{"compound": "splitting of surface-bound SiH2Cl2 into adsorbed SiHCl2 and one hydrogen adatom on the silicon-terminated (112) face of tetragonal WSi2 precovered with 14.5 fluorine atoms per square nanometer", "system": "cell cross-section 1.24 nm^2", "method": "harmonic transition-state theory on r2SCAN+rVV10//rev-vdW-DF2", "remark": "the same calculation in rev-vdW-DF2 missed its lab check on clean surfaces' barriers; the surface itself rearranges; the layer rearranges into a lower form than its reference; the layer has a lower arrangement that the search missed; counts from the reactant's rearranged layer; may include a further rebuilding of the surface", "decadic logarithm of the forward rate coefficient in s⁻¹ at 200 °C": 1.7, "decadic logarithm of the forward rate coefficient in s⁻¹ at 300 °C": 3.5, "decadic logarithm of the forward rate coefficient in s⁻¹ at 400 °C": 4.7}
{"compound": "reaction MoO2(acac)2* → MoO2(acac)* + acac* on Mo(321) precovered with 5.4 CO per nm²", "system": "1.67 nm² cell, acac: acetylacetonate", "method": "harmonic transition-state theory on optB88-vdW//rev-vdW-DF2", "remark": "the same calculation in rev-vdW-DF2 missed its lab check on clean surfaces' barriers; the surface itself rearranges; the layer rearranges into a higher form than its reference, and a lower one may exist; DFT didn't follow the whole path; may be too fast, as any rise to the separated fragments isn't counted", "decadic logarithm of the forward rate coefficient in s⁻¹ at 200 °C": 4.6, "decadic logarithm of the forward rate coefficient in s⁻¹ at 300 °C": 6.1, "decadic logarithm of the forward rate coefficient in s⁻¹ at 400 °C": 7.1, "base-10 logarithm of the reaction probability per incident gas molecule at 300 °C, if not blocked by the layer": 0.0}
{"compound": "PF2(ads) → PF(ads) + F(ads) on Si-terminated Mo5Si3(110)", "method": "harmonic transition-state theory on RPBE//rev-vdW-DF2", "decadic logarithm of the forward rate coefficient in s⁻¹ at 200 °C": 2.9, "decadic logarithm of the forward rate coefficient in s⁻¹ at 300 °C": 4.6, "decadic logarithm of the forward rate coefficient in s⁻¹ at 400 °C": 5.8, "log10 of the reverse reaction rate per site in s⁻¹ at unit coverages and 300 °C": 3.7}
{"compound": "reaction N2H4* → NH2NH* + H* on Ru(0001) precovered with 1.3 COD per nm²", "system": "1.59 nm² cell, cod: 1,5-cyclooctadiene", "method": "harmonic transition-state theory on r2SCAN+rVV10//rev-vdW-DF2", "remark": "the same calculation in rev-vdW-DF2 missed its lab check on clean surfaces' barriers", "decadic logarithm of the forward rate coefficient in s⁻¹ at 200 °C": 6.7, "decadic logarithm of the forward rate coefficient in s⁻¹ at 300 °C": 7.9, "decadic logarithm of the forward rate coefficient in s⁻¹ at 400 °C": 8.7, "log10 of the reverse reaction rate per site in s⁻¹ at unit coverages and 300 °C": -0.8}